DFT results

Cd2HgZnSe4 (space group Cm), +1.6% biaxial strain in the (001) plane, other dimensions held by Stillinger-Weber (force field) → strain energy per atom 5.476 meV/atom, average in-plane normal stress (+ tensile, − compressive) 2.016 GPa
diamond-cubic Ge by DFT (PBEsol) (remark: without LO-TO splitting) → maximum zone-center phonon frequency (no LO-TO splitting) 285 cm^-1; vs experiment: highest zone-centre phonon = 300.7 cm⁻¹ (diamond, single crystal, 298 K, Raman scattering)
CdZn3S3Se (space group R3m) by SevenNet-l3i5 (machine-learned potential) → shear modulus (VRH average) 22.14 GPa, E_VRH 59.26 GPa, C11 91.41 GPa, C12 47.67 GPa, C13 39.63 GPa, C33 114.9 GPa
Ca2AlBiO6 (space group I4/m), on the lattice of Sr2AlBiO6 by TASK → calculated band-gap energy 2.03 eV
Rh3AsP (space group I212121), +1.6% biaxial strain in the (100) plane by r2SCAN+rVV10+SOC → DOS near EF (about ±0.2 eV) 0.473 states/eV per atom, strain energy per atom 7.454 meV/atom, average in-plane normal stress (+ tensile, − compressive) 5.069 GPa
zinc-blende GaN, +3% biaxial strain in the (110) plane by DFT (r2SCAN) → calculated density 5.811 g/cm³, average nearest-neighbor distance 1.967 Å, shortest Ga–neighbor distance in the first coordination shell 1.967 Å, largest Ga–ligand distance in the first coordination shell 1.996 Å, strain perpendicular to the (110) plane -1.410 %; vs experiment: unstrained GaN (zincblende, F-43m): density = 6.095 g/cm³
La2CdSi2 (space group Immm) by PET-OMAD-S (machine-learned potential) (remark: without LO-TO splitting) → maximum zone-center phonon frequency (no LO-TO splitting) 356 cm^-1
Al3NPAs (space group Imm2), -1% uniaxial strain along [010] by PET-OMat-S (machine-learned potential) → strain energy per atom 0.834 meV/atom, uniaxial stress σ (positive in tension) -1.506 GPa
LuScTe2BrCl (space group Pmm2), +1.5% biaxial strain in the (001) plane by HSE06+D3 → volume 32.7 Å^3/atom
ZrTiAg (space group I4mm) by r2SCAN+D3(BJ) → ΔHf -0.06 eV atom⁻¹
In2Ga4PAs5 (space group Pmm2), -3.6% uniaxial strain along [001], other dimensions held by DFT (r2SCAN) → strain energy per atom 10.79 meV/atom, uniaxial stress σ (positive in tension) -4.035 GPa
Cu3Ga3SiSe8 (space group P-4) by DFT (r2SCAN) (remark: without LO-TO splitting) → maximum zone-center phonon frequency (no LO-TO splitting) 416 cm^-1
arsenopyrite (FeAsS), at 4.5 GPa by hybrid DFT (HSE06) → calculated smallest direct gap 1.685 eV; vs experiment: FeAsS (P21/c) at ambient pressure: band gap = 0.78 eV
ScTiRe4 (space group F-43m) by SOGGA → volume 16.3 Å^3/atom
WNb2Mo3 (space group Cmmm) by r2SCAN+D3(BJ)+SOC → volume 16.1 Å^3/atom
stannite-type Cu2CdGeTe4 by PBE0 → calculated band-gap energy 1.27 eV